First-principles data

[DFT-r2SCAN] tetragonal yttrium manganese ruthenium silicide YMnRuSi2 (I-4m2): ρλ along the worst axis = 22.1 ×10⁻¹⁶ Ω m², spin polarization of the current = 43 %
[DFT-r2SCAN] tetragonal CaAuAl6 intermetallic (P4/mmm): shear modulus G = 46.4 GPa, Young's modulus (Y) = 117 GPa, Poisson's ratio = 0.26, crystal density = 4.19 g cm⁻³, bulk modulus B = 79.8 GPa, A_U = 0.31
[DFT-r2SCAN] rhombohedral Sc4IrPd2Sn intermetallic (R-3m): spectral extent of optical hyperbolicity = 0.00 eV, interband ε_2 averaged over 800–2500 nm = 39
[DFT-r2SCAN] hexagonal ScHf3Zr3 intermetallic (P63/m): Hf quadrupolar coupling constant C_Q (absolute value) = 669 MHz, highest ν_NQR(Hf) = 136 MHz, EFG tensor eigenvalue V_zz for Zr = 6.25 ×10²¹ V/m², electric field gradient asymmetry η at the zirconium nucleus = 0.69, Zr quadrupolar coupling constant C_Q (absolute value) = 26.6 MHz, highest ν_NQR(Zr) = 7.41 MHz
[DFT-r2SCAN] tetragonal copper nickel gallium sulfide Cu2NiGaS4 (I-42m): magnetization M = 0.00 μ_B/atom
[DFT-r2SCAN] tetragonal Nb9Pt4Ga intermetallic (I4/mcm): EFG tensor eigenvalue V_zz for Ga = 6.65 ×10²¹ V/m², electric field gradient asymmetry η at the gallium nucleus = 0.00, Ga quadrupolar coupling constant C_Q (absolute value) = 27.5 MHz, highest ν_NQR(Ga) = 13.7 MHz
[DFT-r2SCAN] monoclinic Y6PS5 (C2/m): ε′(633 nm) = -5.2, imaginary part of the dielectric constant at a wavelength of 633 nm = 1.4
[DFT-r2SCAN] orthorhombic titanium gold silicide TiAuSi2 (Cmcm): L* = 80, redness (a*) = -3, CIE 1976 b* coordinate = 1, metric chroma C*_ab = 3